formula  symmetry  case  functional  remark  enthalpy relative to the P42/mnm structure [meV/atom]
CSe2  Cmce  pressurized to 2 GPa  r2SCAN+rVV10  doubtful: it includes the strain energy of another functional's geometry  -35.91